PBE0 run on BaSrHgP2 (Cmc21) finished: Debye temperature from elastic constants = 239.7 K
HISS run on MgCd4Se5 (R3m) finished: Debye temperature from elastic constants = 204.6 K
PBEsol run on ZnAlAsS (R3m) finished: Debye temperature from elastic constants = 368.2 K
PBEsol run on B2PSb (R3m, rhombohedral) finished: Debye temperature from elastic constants = 626.6 K
r2SCAN run on GaAsO4 (C222_1, orthorhombic) finished: Debye temperature from elastic constants = 310.5 K
PBEsol run on Cd4Hg2S3Se3 (Cm, monoclinic) finished: Debye temperature from elastic constants = 178.9 K, orientationally averaged effective hole mass (harmonic average) = 0.132 m₀
PBEsol run on Cd5OS4 (I-4m2, tetragonal) finished: Debye temperature from elastic constants = 212.4 K
HSE06 run on intermetallic ZrCuSn (P-6m2, hexagonal) finished: Debye temperature from elastic constants = 362.4 K
PBEsol run on Sr2BiCl (strontium bismuth chloride) (R-3m, rhombohedral) finished: Debye temperature from elastic constants = 157.2 K
PET-OMAD-S (machine-learned potential) run on Mg3Hf4Zr2N3 (magnesium hafnium zirconium nitride) (P-1, triclinic) finished: Debye temperature from elastic constants = 348.6 K
PBEsol run on intermetallic V2Rh3 (Immm, orthorhombic) finished: Debye temperature from elastic constants = 441.6 K
SevenNet-0 (machine-learned potential) run on intermetallic CrMo2Rh6Pt3 (C2/m, monoclinic) finished: Debye temperature from elastic constants = 297.6 K
PET-OMat-S (machine-learned potential) run on Sr2Ag2S2Se (C2/m, monoclinic) finished: Debye temperature from elastic constants = 241.5 K
PBEsol run on Sr3Sc2O5Te (P4/mmm, tetragonal) finished: Debye temperature from elastic constants = 397.9 K
PET-OMAD-S (machine-learned potential) run on AlBN2 (Pmc2_1, orthorhombic) finished: Debye temperature from elastic constants = 1147 K
PBEsol run on ordered Cd0.625Hg0.125Zn0.25S (P3m1, trigonal) finished: Debye temperature from elastic constants = 226.9 K
PBEsol run on Rb4HFBr2 (P2/m, monoclinic) finished: Debye temperature from elastic constants = 158.6 K
SevenNet-l3i5 (machine-learned potential) run on Al5NP3Sb (Cm, monoclinic) finished: Debye temperature from elastic constants = 414.2 K
PBEsol run on intermetallic CuInSn (P4_2/mmc, tetragonal) finished: Debye temperature from elastic constants = 224.1 K
PBEsol run on Ag2SnSe3 (silver tin selenide) (Imm2, orthorhombic) finished: Debye temperature from elastic constants = 163.5 K
optB88-vdW run on InSbSe4 (C2/m, monoclinic) finished: Debye temperature from elastic constants = 169.9 K
PBEsol run on ordered Cd0.25Hg0.5Zn0.25S (Amm2, orthorhombic) finished: Debye temperature from elastic constants = 206.0 K
r2SCAN run on LaNbO4 (lanthanum niobium oxide) (P2/c, monoclinic) finished: Debye temperature from elastic constants = 434.4 K
HSE12s run on Ti2CuSn (P4/mmm) finished: Debye temperature from elastic constants = 363.1 K